{"compound": "Li₃SnV₄O₁₂", "space_group": "P1", "method": "r²SCAN+U", "onset of opposite-spin states below the top of the valence band [eV]": 1.71, "opposite-spin conduction band edge above the CBM [eV]": 0.33}